Computed values

KCdSb (space group P4/nmm) ((001) plane strained biaxially by +2%) was studied in PET-OMat-S (machine-learned potential), where its average volume per atom equals 34.1 Å³ per atom.